{"compound": "Al11Ga", "space_group": "Amm2, no. 38", "system": "neutral vacancy on the aluminum sublattice (site 7 of 8), 36-atom cell", "method": "DFT (PBEsol)", "mean outward shift of the defect site's first shell of neighbours [Å]": -0.039, "largest shift of a host atom [Å]": 0.052}
{"compound": "ScTaO4", "space_group": "Cmmm", "system": "neutral Ta-on-Sc antisite, 24-atom cell", "method": "DFT (PBE)", "mean outward shift of the defect site's first shell of neighbours [Å]": -0.109, "largest shift of a host atom [Å]": 0.136}
{"compound": "In7Bi", "space_group": "P-6m2", "system": "neutral In vacancy (site 2 of 3), 24-atom cell", "method": "DFT (PBEsol)", "mean outward shift of the defect site's first shell of neighbours [Å]": -0.060, "largest shift of a host atom [Å]": 0.126}
{"compound": "Hf2Zr2MoC5", "space_group": "R-3m", "system": "neutral Hf vacancy, 30-atom cell", "method": "DFT (PBEsol)", "mean outward shift of the defect site's first shell of neighbours [Å]": 0.073, "largest shift of a host atom [Å]": 0.236}
{"compound": "MoSi6W2", "space_group": "C222, no. 21", "system": "neutral vacancy on the silicon sublattice (next to 1 Mo, 5 Si and 4 W), 36-atom cell", "method": "DFT (PBEsol)", "mean outward shift of the defect site's first shell of neighbours [Å]": -0.058, "largest shift of a host atom [Å]": 0.185}
{"compound": "Ge2Sc2Te5", "space_group": "P-3m1, no. 164", "system": "neutral vacancy on the scandium sublattice, 36-atom cell", "method": "rev-vdW-DF2", "mean outward shift of the defect site's first shell of neighbours [Å]": 0.004, "largest shift of a host atom [Å]": 0.408}
{"compound": "ordered Mg0.5Cd0.25Zn0.25O", "space_group": "Cm, no. 8", "system": "neutral magnesium-on-cadmium antisite defect, 32-atom cell", "method": "r2SCAN meta-GGA", "mean outward shift of the defect site's first shell of neighbours [Å]": -0.175, "largest shift of a host atom [Å]": 0.199}
{"compound": "GeSiW", "space_group": "I4mm, no. 107", "system": "neutral vacancy on the tungsten sublattice, under -1% of biaxial strain in the (001) plane, 27-atom cell", "method": "DFT (PBE)", "mean outward shift of the defect site's first shell of neighbours [Å]": -0.030, "largest shift of a host atom [Å]": 0.104}
{"compound": "Al2GaN3", "space_group": "Cm, no. 8", "system": "neutral vacancy on the nitrogen sublattice (site 1 of 6), 36-atom cell", "method": "r2SCAN meta-GGA", "mean outward shift of the defect site's first shell of neighbours [Å]": -0.070, "largest shift of a host atom [Å]": 0.170}
{"compound": "N2TaW", "space_group": "Pmm2, no. 25", "system": "neutral vacancy on the tantalum sublattice, 32-atom cell", "method": "r2SCAN meta-GGA", "mean outward shift of the defect site's first shell of neighbours [Å]": 0.072, "largest shift of a host atom [Å]": 0.105}
{"compound": "Ga2Al3P4As", "space_group": "Cm", "system": "neutral Ga-on-P antisite (site 3 of 4), 30-atom cell", "method": "DFT (PBEsol)", "mean outward shift of the defect site's first shell of neighbours [Å]": 0.087, "largest shift of a host atom [Å]": 0.118}
{"compound": "GeBiSbTe4", "space_group": "R3m", "system": "neutral Sb vacancy, 28-atom cell", "method": "rVV10", "mean outward shift of the defect site's first shell of neighbours [Å]": -0.033, "largest shift of a host atom [Å]": 0.290}
{"compound": "ordered GaP0.25As0.75", "space_group": "R3m, no. 160", "system": "neutral vacancy on the phosphorus sublattice, under -0.5% of biaxial strain in the (0001) plane ({111} on the underlying cubic axes), 32-atom cell", "method": "DFT (PBE)", "mean outward shift of the defect site's first shell of neighbours [Å]": -0.088, "largest shift of a host atom [Å]": 0.462}
{"compound": "Mg3Sb2", "space_group": "P-3m1", "system": "neutral Sb vacancy, 45-atom cell", "method": "r2SCAN meta-GGA", "mean outward shift of the defect site's first shell of neighbours [Å]": -0.066, "largest shift of a host atom [Å]": 0.377}
{"compound": "B2PSb", "space_group": "P3m1, no. 156", "system": "neutral phosphorus-on-antimony antisite defect, 36-atom cell", "method": "DFT (PBE)", "mean outward shift of the defect site's first shell of neighbours [Å]": -0.209, "largest shift of a host atom [Å]": 0.211}
{"compound": "ordered Sn0.25Ge0.125Si0.625", "space_group": "Pmm2, no. 25", "system": "neutral silicon-on-germanium antisite defect, 32-atom cell", "method": "DFT (PBEsol)", "mean outward shift of the defect site's first shell of neighbours [Å]": -0.036, "largest shift of a host atom [Å]": 0.036}
{"compound": "GaLi2", "space_group": "Cmcm, no. 63", "system": "neutral gallium-on-lithium antisite defect (8-fold site), 36-atom cell", "method": "r2SCAN meta-GGA", "mean outward shift of the defect site's first shell of neighbours [Å]": -0.010, "largest shift of a host atom [Å]": 0.070}
{"compound": "Cd2MgS3", "space_group": "P3m1, no. 156", "system": "neutral vacancy on the magnesium sublattice, 24-atom cell", "method": "DFT (PBEsol)", "mean outward shift of the defect site's first shell of neighbours [Å]": 0.014, "largest shift of a host atom [Å]": 0.168}
{"compound": "defect chalcopyrite Ga2Te4Zn", "system": "neutral vacancy on the gallium sublattice (site 2 of 2), 35-atom cell", "method": "DFT (PBE)", "mean outward shift of the defect site's first shell of neighbours [Å]": -0.487, "largest shift of a host atom [Å]": 0.876}
{"compound": "O8Ti3Zn2", "space_group": "R-3m, no. 166", "system": "neutral vacancy on the oxygen sublattice (4-fold site), 26-atom cell", "method": "DFT (PBEsol)", "mean outward shift of the defect site's first shell of neighbours [Å]": -0.077, "largest shift of a host atom [Å]": 0.374}
{"compound": "GeSi3", "space_group": "P3m1", "system": "neutral Si vacancy (next to 3 Ge and 1 Si), 36-atom cell", "method": "r2SCAN meta-GGA", "mean outward shift of the defect site's first shell of neighbours [Å]": -0.126, "largest shift of a host atom [Å]": 0.171}
{"compound": "AlGa4InN6", "space_group": "P3m1, no. 156", "system": "neutral indium-on-gallium antisite defect (site 2 of 4), 36-atom cell", "method": "DFT (PBE)", "mean outward shift of the defect site's first shell of neighbours [Å]": 0.158, "largest shift of a host atom [Å]": 0.187}
{"compound": "TiCrC2", "space_group": "R-3m", "system": "neutral Ti-on-Cr antisite, 28-atom cell", "method": "r2SCAN meta-GGA", "mean outward shift of the defect site's first shell of neighbours [Å]": 0.040, "largest shift of a host atom [Å]": 0.045}
{"compound": "ordered Ga0.5Al1.5BAs3", "space_group": "Cm, no. 8", "system": "neutral vacancy on the arsenic sublattice (site 2 of 6), 36-atom cell", "method": "DFT (PBE)", "mean outward shift of the defect site's first shell of neighbours [Å]": -0.407, "largest shift of a host atom [Å]": 0.481}
{"compound": "Li2MgSi", "space_group": "P-43m", "system": "neutral Si-on-Mg antisite (next to 8 Li, 2 Mg and 4 Si), 32-atom cell", "method": "DFT (PBEsol)", "mean outward shift of the defect site's first shell of neighbours [Å]": -0.055, "largest shift of a host atom [Å]": 0.123}
{"compound": "C3NZr4", "space_group": "Pm-3m, no. 221", "system": "neutral carbon-on-nitrogen antisite defect, 32-atom cell", "method": "DFT (PBE)", "mean outward shift of the defect site's first shell of neighbours [Å]": -0.005, "largest shift of a host atom [Å]": 0.009}
{"compound": "Ga4C3", "space_group": "R-3m", "system": "neutral C vacancy (6-fold site), 28-atom cell", "method": "DFT (PBE)", "mean outward shift of the defect site's first shell of neighbours [Å]": -0.046, "largest shift of a host atom [Å]": 0.064}
{"compound": "ordered MgPbS0.5Se1.5", "space_group": "P1, no. 1", "system": "neutral vacancy on the sulfur sublattice (next to 2 Mg and 4 Pb), 32-atom cell", "method": "r2SCAN meta-GGA", "mean outward shift of the defect site's first shell of neighbours [Å]": -0.076, "largest shift of a host atom [Å]": 0.348}
{"compound": "ordered Sn0.5Si0.25Ge0.25O2", "space_group": "Immm, no. 71", "system": "neutral vacancy on the oxygen sublattice (next to 1 Ge and 2 Sn), 24-atom cell", "method": "DFT (PBE)", "mean outward shift of the defect site's first shell of neighbours [Å]": -0.071, "largest shift of a host atom [Å]": 0.092}
{"compound": "AlP", "space_group": "I-4m2, no. 119", "system": "neutral vacancy on the phosphorus sublattice, under -2% of biaxial strain in the (001) plane, 32-atom cell", "method": "DFT (PBEsol)", "mean outward shift of the defect site's first shell of neighbours [Å]": -0.263, "largest shift of a host atom [Å]": 0.363}
{"compound": "MoS4Zr", "space_group": "P-6m2, no. 187", "system": "neutral sulfur-on-molybdenum antisite defect, 54-atom cell", "method": "r2SCAN+D3(BJ)", "mean outward shift of the defect site's first shell of neighbours [Å]": 0.137, "largest shift of a host atom [Å]": 0.244}
{"compound": "Al2AsGaSb2", "space_group": "Pm, no. 6", "system": "neutral aluminum-on-gallium antisite defect (next to 3 As and 1 Sb), 24-atom cell", "method": "DFT (PBE)", "mean outward shift of the defect site's first shell of neighbours [Å]": -0.010, "largest shift of a host atom [Å]": 0.013}